Simulation summary

## amorphous InGaZnO4 with a low mass density of 5.24 g cm⁻³, In atom (bonded to 5 O; 2.67 Å from the defect) at interstitial H (charge -1; as a hydroxyl; nearest metals In at 2.5 Å, In at 2.7 Å, Zn at 2.8 Å, In at 2.8 Å and In at 3.1 Å)
LAK on r2SCAN geometries results
remark: such values missed their lab check, which had only other elements; a learned potential made the glass; metals trap two of the electrons, and in HSE06 such forms are almost never as stable as charge +1; includes a lasting rearrangement of the glass
C_Q (e²qQ/h) of ¹¹⁵In: -304 MHz

## α-quartz silica, P-for-Si substitution complexed with a F-for-O substitution, charge -1, spin 1/2, about C1 symmetry, nucleus: Si with 3 O at 1.67 to 1.71 Å, 1 F at 1.69 Å and 1 P at 2.47 Å, 2.47 Å from the atom with the most spin
r2SCAN on HSE06 geometries results
remark: this charge is never the stable one
integrated spin magnetization in the atom's Voronoi volume: 0.252 electrons